r²SCAN run on H interstitial in amorphous InGaZnO4, q = -1, O–H group with O–Zn = 2.02, 2.14 Å, O–In = 2.40 Å, H···O = 1.69 Å to the next O (remark: a learned potential made the glass; this method's wavenumbers just missed their lab check) finished: O-H stretching mode frequency (harmonic) = 3225 cm^-1, d_O-H = 0.989 Å, net Bader charge of H = 0.60 e